Computed values

TiNbC (R-3m) | r²SCAN | ⟨q_Bader⟩(Ti) 1.14 e | ⟨q_Bader⟩(Nb) 0.93 e | ⟨q_Bader⟩(C) -2.07 e
V3Ga (Cmcm) | r²SCAN | ⟨q_Bader⟩(V) 0.37 e | ⟨q_Bader⟩(Ga) -1.10 e
Hf2ZrZn (P2/m) | r²SCAN | ⟨q_Bader⟩(Hf) 0.05 e | ⟨q_Bader⟩(Zr) 0.96 e | ⟨q_Bader⟩(Zn) -1.05 e
V₄CAs₂N (P3̄m1) | r²SCAN | ⟨q_Bader⟩(V) 1.35 e | ⟨q_Bader⟩(C) -1.78 e | ⟨q_Bader⟩(As) -0.95 e | ⟨q_Bader⟩(N) -1.74 e
Ba₂Sr₃Bi₃ (P6₃/mcm) | r2SCAN+rVV10 | ⟨q_Bader⟩(Ba) 1.19 e | ⟨q_Bader⟩(Sr) 1.26 e | ⟨q_Bader⟩(Bi) -1.98 e
C24H24N2O12 (P-1) | r2SCAN+rVV10 | ⟨q_Bader⟩(C) 0.37 e | ⟨q_Bader⟩(H) 0.37 e | ⟨q_Bader⟩(O) -1.25 e | ⟨q_Bader⟩(N) -1.38 e
CsRbNiH₆ (P3m1) | r2SCAN+rVV10 | ⟨q_Bader⟩(Cs) 0.80 e | ⟨q_Bader⟩(Rb) 0.82 e | ⟨q_Bader⟩(Ni) 0.42 e | ⟨q_Bader⟩(H) -0.34 e
MgZrTi₂C (P4/mmm) | r²SCAN | ⟨q_Bader⟩(Mg) 1.40 e | ⟨q_Bader⟩(Zr) 0.21 e | ⟨q_Bader⟩(Ti) 0.60 e | ⟨q_Bader⟩(C) -2.82 e
CaCdSn (P-62m) | r²SCAN | ⟨q_Bader⟩(Ca) 1.37 e | ⟨q_Bader⟩(Cd) -0.14 e | ⟨q_Bader⟩(Sn) -1.23 e
Sc₆C₃S₂ (C2/m) | r²SCAN | ⟨q_Bader⟩(Sc) 1.65 e | ⟨q_Bader⟩(C) -2.28 e | ⟨q_Bader⟩(S) -1.53 e
YMn₆Ga₆ (Imm2) | r²SCAN | ⟨q_Bader⟩(Y) 1.64 e | ⟨q_Bader⟩(Mn) 0.14 e | ⟨q_Bader⟩(Ga) -0.42 e
Y₂Au₃Si (Fmmm) | r²SCAN | ⟨q_Bader⟩(Y) 1.84 e | ⟨q_Bader⟩(Au) -1.20 e | ⟨q_Bader⟩(Si) -0.08 e
BaRhAl₄Si₂ (P4/mmm) | r²SCAN | ⟨q_Bader⟩(Ba) 1.12 e | ⟨q_Bader⟩(Rh) -4.17 e | ⟨q_Bader⟩(Al) 1.67 e | ⟨q_Bader⟩(Si) -1.82 e
salesite basic copper iodate | r2SCAN+rVV10 | ⟨q_Bader⟩(Cu) 1.25 e | ⟨q_Bader⟩(H) 0.63 e | ⟨q_Bader⟩(I) 2.69 e | ⟨q_Bader⟩(O) -1.14 e
La3NiPt3 (Imm2) | r²SCAN | ⟨q_Bader⟩(La) 1.53 e | ⟨q_Bader⟩(Ni) -0.39 e | ⟨q_Bader⟩(Pt) -1.40 e
Y₂RuGa₈ (P4/mmm) | r²SCAN | ⟨q_Bader⟩(Y) 1.50 e | ⟨q_Bader⟩(Ru) -0.99 e | ⟨q_Bader⟩(Ga) -0.25 e